Calculated properties

Crystal, Space group, System, Functional, Remark, Result
BN, F-43m, Pd on B's site, DFT (r2SCAN), -, Bader charge on Pd for defect charge state q = +2 1.02 e; Bader charge on Pd for defect charge state q = 0 0.82 e; Bader charge on Pd for defect charge state q = -1 0.64 e; Bader charge on Pd for defect charge state q = -2 0.40 e; Bader charge on Pd for defect charge state q = -3 0.14 e
the aqueous cleavage of the Si-O bond of Si(OH)3-OSi(OH)3 (a cluster model of SiO2) by H3PO4, -, "1 further explicit water, etchant at 1 mol/L, associative path", LC-ωPBE-D3(BJ)/SMD//B3LYP-D4, this method missed its lab check; the change with temperature is unreliable, decadic logarithm of the Eyring–Polanyi rate per bond in s⁻¹ at 80 °C with etchant at 1 mol dm⁻³ 0.7; decadic logarithm of the Eyring–Polanyi rate per bond in s⁻¹ at 160 °C with etchant at 1 mol dm⁻³ 0.9
"bare WC(0001), ending in W", -, "ordered monolayer of the carboxylic acid C13H26O2 (R-COOH → RCOO* + ½ H2, R = dodecyl), coverage 4.55 molecules nm⁻², 1 per surface cell", r2SCAN+rVV10 on rev-vdW-DF2 geometries, "not checked against measurements; a carboxylate has bent over, and binds through its carbon too", "ΔE_rxn per molecule (vs uncoated surface + gas, negative if favourable) -3.01 eV"
CuAl2, I4/mcm, "Mn-F pair (Mn on Cu's site and interstitial F), θ phase structure, 96-site supercell, 3.31 Å apart, sharing 1 host neighbour, F beside 2 Al", RPBE on rescaled r2SCAN geometries, not checked against measurements; the functionals find different magnetic states, "E_bind (> 0 attractive, < 0 repulsive) 0.007 eV"
clean InP(001)-2×4 mixed-dimer model, -, "reaction H2Se(g) → SeH* + H* (dissociative adsorption; SeH goes to the In atom and H to the P atom) at the two atoms of one dimer (bare In and bare P), periodic cell with a 2.77 nm² cross section", HSE06-D3(BJ)//r2SCAN+rVV10, not checked against measurements, pre-reaction adsorption energy (negative = energetically favorable) -0.65 eV; ΔE from reactants at infinite separation to product -1.47 eV
a-InGaZnO (In:Ga:Zn = 4:1:1), -, "O atom (bonded to 3 In and 1 Zn; to 2 In and 1 Zn without the defect; 3.06 Å from the defect) at an O vacancy with one H 4.0 Å away (charge -1; as H on metal; the missing O was bonded to 4 In; the metals nearest to the vacant site are In at 1.7 Å, In at 1.9 Å, In at 2.0 Å, Zn at 3.7 Å and Ga at 3.8 Å)", DFT (r2SCAN), "not checked against measurements; a learned potential made the glass; metals trap two of the electrons, and in HSE06 such forms are almost never as stable as charge +1; without the cell's charged background, about 0.2 eV higher per unit of positive charge; with the core hole its sign may differ", "initial-state ΔBE(O 1s) vs. the O mean in the defect-free film 0.04 eV; ΔE_B(O 1s, initial state) with respect to the same site in the defect-free cell 0.21 eV"
monoclinic ZrO2, P21/c, "Ti on Zr's site next to interstitial O, charge +1, C1 symmetry", DFT (r2SCAN), -, O-O bond distance at the defect site 1.375 Å; total spin moment m_spin 1 μB
"atomic N adsorbed on hydroxylated α-Al2O3(1-102), with 4.1 terminal OH and 4.1 bridging OH per nm²", -, "coverage 0.82 per nm², reacted: NH (with H from the surface, on Al and O)", r2SCAN+rVV10, not checked against measurements; other products may be lower, "reaction energy for chemisorption from the gas, with reaction at the surface (negative = exothermic) -2.39 eV"
O vacancy in amorphous In–Y–O with a cation ratio In:Y of 5:1, -, "E_F at the CBM, referenced to ½O2", hybrid DFT (HSE06), "a learned potential made the glass; not checked against measurements; some of its traps are shallow in r2SCAN, and may ionise in a larger cell; at some sites another trap is over 1 eV lower", "standard deviation of the formation energy over sites, charge state 0 1 eV"
the reaction Hf(NH3)CpCl2* → Hf(NH2)CpCl2* + H* on Hf/N-terminated HfN(100), -, -, r2SCAN+rVV10//rev-vdW-DF2, "the same calculation in rev-vdW-DF2 missed its lab check; the barrier may be too low, as DFT didn't follow the whole path", activation energy from the adsorbed reactant 0.66 eV
solid Mg(C12H27N2Si)2 (C12H27N2Si has SMILES CC(C)(C)[N-][Si](C)(C)CN1CCCCC1), -, P21/c molecular crystal with 4 formula units in the primitive unit cell, r2SCAN-D4//rev-vdW-DF2, the same calculation in rev-vdW-DF2 missed its lab check on differences between like compounds, E_sub (no ZPE or thermal corrections) 134.7 kJ mol⁻¹; estimated sublimation enthalpy ΔH_sub at 298 K (static ΔE_sub − 2RT) 129.7 kJ mol⁻¹; van der Waals (D4) contribution to the static-lattice sublimation energy 100.0 kJ mol⁻¹
amorphous SiO2 surface model (OH coverage = 4.1 nm⁻²), -, "band of the wag of CH2 bonded to C and N (mixed with the umbrella of CH3 bonded to C; 2 modes per cell) at the reacting site after the step O-H* + SiMe3(NEt2) → O-SiMe2(NEt2)* + CH4, lateral cell size 1.5 nm²", r2SCAN+rVV10, "one small patch, and a learned potential made the glass; the product may have lower forms", weight of the assigned motion in the band 52 %
gaseous PCl2(NCO), -, name: dichloro(isocyanato)phosphine, G0W0@ωB97X-D3(BJ)//ωB97X-D3(BJ), not checked against measurements, "E_B of occupied level 13 (numbered from the HOMO, degenerate levels grouped) 21.9 eV; E_B of occupied level 14 (numbered from the HOMO, degenerate levels grouped) 25.6 eV; E_B of occupied level 15 (numbered from the HOMO, degenerate levels grouped) 27.0 eV; E_B of occupied level 16 (numbered from the HOMO, degenerate levels grouped) 30.2 eV; E_B of occupied level 17 (numbered from the HOMO, degenerate levels grouped) 34.9 eV"
pristine TiN(100) surface, -, "reaction AlMe2* → AlMe* + Me* (further dissociation; following AlMe3 → AlMe2* + Me*; the grafted Al is bonded to one N of the surface), 1.16 nm² slab cell", transition-state theory on rev-vdW-DF2//r2SCAN+rVV10, not checked against measurements; its electronic state is in doubt; the saddle may be that of another motion, lg(k/s⁻¹) at 100 °C -3.9; lg(k/s⁻¹) at 200 °C -0.4; lg(k/s⁻¹) at 300 °C 1.9; lg(k/s⁻¹) at 400 °C 3.5
tungsten diffusing along a symmetric Σ3 (111)[1-10] tilt boundary in FCC rhodium, -, -, DFT (PBEsol), the same calculation in r2SCAN missed its lab check, "energy difference between substitutional W and the most stable state of W there 0.00 eV; relative energy of the substitutional W–vacancy pair on Rh sites, referenced to the most stable W state there 1.69 eV"
(111)-oriented germanium in which every top surface atom carries one H atom, -, "etch step (*Ge)GeH(OH)2 → *GeH + Ge(OH)2(g) (Ge(OH)2 leaving), periodic slab with a lateral area of 1.25 nm²", HSE06-D3(BJ)//r2SCAN+rVV10 with a ωB97M-V cluster correction, r2SCAN+rVV10 missed its lab check on barriers, ΔE‡ 2.05 eV; E(TS) − E(adsorbed products) 1.49 eV
V_O defect in the interface region of Al2SiO5 on GaN(0001), -, "3.0 Å into the amorphous Al2SiO5 from interface 1, the Ga face, (0001), of GaN against Al2SiO5, total charge +1, reaction: H in the O vacancy → the vacancy + H on a nearby anion", r2SCAN + harmonic transition-state theory, one path at one site in one model; only H's modes are counted; no tunnelling; not checked against measurements, forward H/D kinetic isotope effect at 125 °C 1.9; forward H/D kinetic isotope effect at 400 °C 1.6
amorphous Ga-Zn oxide (Ga:Zn = 5:1), -, "O atom (bonded to 2 Ga and 1 Zn; 2.22 Å from the defect) at an O vacancy holding two H (charge 0; as two H on metals; the missing O was bonded to 3 Ga; nearest metals Ga at 1.7 Å, Ga at 1.9 Å, Ga at 2.1 Å, Zn at 2.9 Å and Ga at 3.0 Å)", DFT (r2SCAN), not checked against measurements; a learned potential made the glass; with the core hole its sign may differ, "initial-state ΔBE(O 1s) vs. the O mean in the defect-free film -0.34 eV; ΔE_B(O 1s, initial state) with respect to the same site in the defect-free cell -0.07 eV"
the gas-phase dissociative ionization e⁻ + MnCp(CO)2(NH3) → Mn(CO)2(NH3)⁺ + Cp + 2 e⁻, -, -, PBE0-D3(BJ)//ωB97X-D3(BJ), not checked against measurements, 0 K thermochemical threshold energy 9.20 eV
clean (110)-oriented GaSb surface, -, "reaction Zn(C2H5)2(g) → ZnC2H5* + C2H5* (dissociative adsorption; ZnC2H5 goes to the Sb atom and C2H5 to the Ga atom) at two bonded surface atoms (bare Ga and bare Sb), 1.58 nm² slab cell", transition-state theory on ωB97M-V//r2SCAN+rVV10, r2SCAN+rVV10 missed its lab check on barriers, "lg(k/s⁻¹), adsorbed state → TS, at 400 °C 11.0; lg(k/s⁻¹), adsorbed state → TS, at 550 °C 11.2; lg(k/s⁻¹), adsorbed state → TS, at 700 °C 11.3"
CH2-bridged OSG (SiCOH) with CH2 at 25% of the bridging sites (modeled as Si32C16O48H32), -, "reaction Si-O + H2S → Si-SH + H-O of one molecule with one Si-O bond, one bond chosen as representative, 1.62 Å long, coordination 3 O + 1 C at the attacked Si and 2 Si at the leaving O, angle at that O 133°", r2SCAN+rVV10, this method missed its lab check on reaction energies; the glass is a bond-switching model; the attacked bond doesn't fully break, energy of the product minus that of the free molecule plus the empty glass 1.75 eV
O vacancy with added 2 H near the interface of Hf0.5Zr0.5O2/SiO2 on Si(001), -, "0.1 Å into the amorphous SiO2 from interface 2, the first interface of SiO2 with Hf0.5Zr0.5O2", HISS, one site in one model; not checked against measurements, "binding energy against dissociation into 2 free H atoms (positive = bound), with charge +2 conserved 4.89 eV; binding energy against dissociation into 2 free H atoms (positive = bound), with charge 0 conserved 6.22 eV; binding energy relative to 2 free H atoms (positive if bound), Fermi level at the VBM of Si 4.89 eV; binding energy relative to 2 free H atoms (positive if bound), Fermi level at mid-gap of Si 5.25 eV; binding energy relative to 2 free H atoms (positive if bound), Fermi level at the CBM of Si 6.22 eV"
a-InGaZnO (In:Ga:Zn = 2:1:2), -, "O atom (bonded to 2 In and 1 Ga; 2.85 Å from the defect) at interstitial H (charge -1; as a hydroxyl; nearest metals Zn at 2.6 Å, In at 2.6 Å, In at 2.9 Å, In at 2.9 Å and In at 3.0 Å)", DFT (r2SCAN), "such values missed their lab check; a learned potential made the glass; it may ionize in a larger cell; metals trap two of the electrons, and in HSE06 such forms are almost never as stable as charge +1", ¹⁷O quadrupolar coupling constant C_Q 4.59 MHz; EFG asymmetry parameter η 0.46
clean Mo(110) surface, -, "band of the antisymmetric deformation of CH3 bonded to Ga (2 modes per cell) at the reacting site after the step GaMe3 → GaMe2* + Me*, lateral cell size 1.1 nm²", DFT (PBEsol), not checked against measurements; the product may have lower forms, IR intensity per cell from the dynamic dipole normal to the surface 0.2 km/mol